With HSE06, we obtain for Ge2Te3 (R3, rhombohedral) a calculated direct gap Eg^dir of 2.25 eV.